Computed values

When a Ga atom (bonded to 5 O; to 4 O without the defect; 3.75 Å from the defect) at an O vacancy (charge +2; the missing O was bonded to 2 Ga and 1 Zn; nearest metals Ga at 1.9 Å, Ga at 2.2 Å, Zn at 2.5 Å, Ga at 3.4 Å and Ga at 3.5 Å) in non-crystalline Ga-Zn oxide of metal composition Ga:Zn = 2:1 is calculated with LAK on r2SCAN geometries (remark: such values missed their lab check; a learned potential made the glass), the ⁷¹Ga quadrupole coupling C_Q (eQV_zz/h) is -8.9 MHz.
When a Ga atom (neighbours O at 1.81, 1.81 and 1.84 Å; H at 1.57 Å; nearest metal Ga at 3.01 Å; 1.57 Å from the defect) at interstitial H (charge -1; as H on metal; nearest metals Ga at 1.6 Å, Ga at 1.8 Å, Zn at 2.8 Å, Ga at 3.1 Å and In at 3.2 Å) in amorphous In-Ga-Zn oxide (In:Ga:Zn = 1:4:1) is calculated with LAK on r2SCAN geometries (remark: such values missed their lab check; a learned potential made the glass; usually not the lowest form at this charge; the sign means little, as η is near 1), the ⁷¹Ga quadrupole coupling C_Q (eQV_zz/h) is -5.7 MHz and the η (EFG) is 0.98.
We ran LAK on r2SCAN geometries on a Ga atom (bonded to 5 O; 3.89 Å from the defect) at an O vacancy (charge 0; the missing O was bonded to 2 Ga and 1 Zn; nearest metals Ga at 1.6 Å, Ga at 1.7 Å, Zn at 2.6 Å, Ga at 3.0 Å and Ga at 3.3 Å) in non-crystalline Ga-Zn oxide of metal composition Ga:Zn = 5:1 (remark: such values missed their lab check; a learned potential made the glass) and found that its ⁷¹Ga quadrupole coupling C_Q (eQV_zz/h) is -5.8 MHz.
We ran r²SCAN on a Ga atom (bonded to 5 O; 2.70 Å from the defect) at interstitial H (charge -1; as a hydroxyl; nearest metals Ga at 2.4 Å, Ga at 2.5 Å, Ga at 2.7 Å, Ga at 2.9 Å and Ga at 3.2 Å) in a-Ga$_2$O$_3$ (remark: such values missed their lab check; a learned potential made the glass; metals trap two of the electrons; includes a lasting rearrangement of the glass) and found that its ⁷¹Ga quadrupole coupling C_Q (eQV_zz/h) is 19.1 MHz and its η (EFG) is 0.24.
When a Ga atom (bonded to 4 O; 3.12 Å from the defect) at an O vacancy with two H 4.2 and 7.2 Å away (charge +2; as one H on metal and a hydroxyl; the missing O was bonded to 3 Ga; the metals nearest to the vacant site are Ga at 1.9 Å, Ga at 2.2 Å, Ga at 2.3 Å, Ga at 3.0 Å and Ga at 3.0 Å) in non-crystalline In-Ga oxide of metal composition In:Ga = 1:5 is calculated with r²SCAN (remark: such values missed their lab check; a learned potential made the glass), the ⁷¹Ga quadrupole coupling C_Q (eQV_zz/h) is 20.3 MHz and the η (EFG) is 0.55.